Computed values

[DFT-PBEsol] Mg4ZnAl (space group I422): frequency of the lowest Γ-point optical mode (negative values denote imaginary frequencies) = 107.7 1/cm, phonon contribution to the basal-plane electrical resistivity at 300 K = 8.421 μΩ cm, c-axis electron-phonon resistivity at 300 K = 6.615 μΩ cm, total EPC strength λ = 0.344, electron mean free path at 300 K = 14.99 nm
[PET-OMat-S+D3(BJ) (machine-learned potential)] MgNbVO2F8 (space group Cm): frequency of the lowest Γ-point optical mode (negative values denote imaginary frequencies) = 51.40 1/cm
[SevenNet-l3i5 (machine-learned potential)] Rh2Ni3 (space group Immm), -1.5% biaxial strain in the (100) plane: frequency of the lowest Γ-point optical mode (negative values denote imaginary frequencies) = 93.52 1/cm
[DFT (LDA)] CsBrCl2 (space group R-3m): frequency of the lowest Γ-point optical mode (negative values denote imaginary frequencies) = 70.42 1/cm
[DFT-HSE06] MgBe5S2Te4 (space group P3m1), -3% uniaxial strain along [0001]: frequency of the lowest Γ-point optical mode (negative values denote imaginary frequencies) = 28.79 1/cm
[DFT-PBEsol] BaMg2AuZn (space group I4mm): frequency of the lowest Γ-point optical mode (negative values denote imaginary frequencies) = 71.28 1/cm, phonon contribution to the basal-plane electrical resistivity at 300 K = 21.16 μΩ cm, c-axis electron-phonon resistivity at 300 K = 23.98 μΩ cm, total EPC strength λ = 0.457, electron mean free path at 300 K = 6.496 nm
[DFT-PBEsol] antifluorite K2O (space group Fm-3m): frequency of the lowest Γ-point optical mode (negative values denote imaginary frequencies) = 155.7 1/cm
[DFT-PBEsol] NiZnGa (space group Pmmm): frequency of the lowest Γ-point optical mode (negative values denote imaginary frequencies) = 103.2 1/cm